Within LDA, a neutral vacant magnesium site in CaMg3O8 (R-3, #148) (relative to the pure elements, supercell of 24 atoms) is found to have a formation energy E_f of 8.0 eV.

Within LDA, a neutral Fe vacancy in ε-FeSi (P213) (32-atom cell, Si-rich) (remark: doubtful: it includes the strain energy of another functional's geometry) is found to have a formation energy E_f of 0.3 eV.

Within PET-OMat-S+D3(BJ) (machine-learned potential), a neutral sulfur-on-antimony antisite defect in BiSbS3 (P-1, #2) (relative to the pure elements, supercell of 30 atoms) is found to have a formation energy E_f of 1.3 eV.

A neutral copper-on-silicon antisite defect in ThCu2Si2 (I4/mmm, #139) (relative to the pure elements, supercell of 25 atoms) was studied in PBEsol, where its formation energy E_f equals 0.8 eV.

A neutral vacant silicon site (site 3 of 5) in Pb2Ge5Si5 (P3m1, #156) (relative to the pure elements, supercell of 36 atoms) was studied in PET-MAD-S 1.6 (machine-learned potential), where its formation energy E_f equals 3.5 eV.

A neutral vacant silicon site in Ba3Al2Si2 (Immm, #71) (relative to the pure elements, supercell of 35 atoms) was studied in PBE (remark: doubtful: it includes the strain energy of another functional's geometry), where its formation energy E_f equals 2.0 eV.

A neutral vacant osmium site in TiOsP (P31m, #157) (relative to the pure elements, supercell of 27 atoms) was studied in PET-MAD-S 1.6 (machine-learned potential), where its formation energy E_f equals 1.1 eV.

A neutral tellurium-on-selenium antisite defect in MoSeTe (P-3m1, #164) (+1.2% biaxial epitaxial strain on (0001) (ordered-phase indexing), 24-atom simulation cell, elemental phases as reference) was studied in vdW-DF-C09 (remark: doubtful: it includes the strain energy of another functional's geometry), where its formation energy E_f equals 0.6 eV.

Neutral interstitial boron in cubic BP (supercell size: 54 atoms, chemical potential limit: B-rich) was studied in r²SCAN, where its formation energy E_f equals 6.0 eV.

Within MACE-MPA-0+D3(BJ) (machine-learned potential), a neutral vacant niobium site in ferroelectric LiNbO3 (R3c, #161) (relative to the pure elements, supercell of 40 atoms) is found to have a formation energy E_f of 16.0 eV.

A neutral In-on-P antisite (site 2 of 3) in In4Ga2P3As3 (P1) (24-atom cell, from the pure elements) was studied in SevenNet-l3i5+D3(BJ) (machine-learned potential), where its formation energy E_f equals 1.5 eV.

A neutral Ge vacancy (site 4 of 6) in SiGe (Cm) (36-atom cell, Ge-rich) was studied in MACE-MPA-0 (machine-learned potential), where its formation energy E_f equals 2.3 eV.